First-principles data

At the HSE06 ΔSCF on r²SCAN+rVV10 geometries level, a surface O atom (bonded to Ti, and to Ga of the adsorbate; accepting an H bond from O; 0.1 Å below the adsorbate-free surface's top heavy atom) beside the adsorbed product of the step O-H* + GaMe3 → O-GaMe2* + CH4 on hydroxylated anatase TiO2(001) slab with 4.7 terminally bound OH per nm² of surface (adsorption density 0.78 nm⁻²) (remark: its lab check passed, but had no case like this; the real surface's full reconstruction is left out; the product may have lower forms) shows an O 1s binding energy (referenced to the vacuum level of the adsorbate-free surface, calibrated to one measured line) of 535.51 eV and a ΔEB(O 1s) relative to the substrate line of -0.25 eV.